low-density non-crystalline InGaZnO4 (mass density 5.53 g/cm³), O atom (bonded to 2 Ga and 1 Zn; 3.29 Å from the defect) at an O vacancy holding one H (charge -1; as H on metal; the missing O was bonded to 1 In, 1 Ga and 1 Zn; nearest metals Ga at 1.8 Å, Zn at 1.9 Å, In at 2.6 Å, Ga at 2.8 Å and Ga at 3.4 Å); r2SCAN meta-GGA (remark: not checked against measurements; a learned potential made the glass; metals trap two of the electrons, and in HSE06 such forms are almost never as stable as charge +1; without the cell's charged background, about 0.2 eV higher per unit of positive charge; with the core hole its sign may differ); initial-state O 1s core-level shift (CLS) from the mean O binding energy in the defect-free film: -0.10 eV; change in the atom's initial-state O 1s binding energy on introducing the defect: 0.26 eV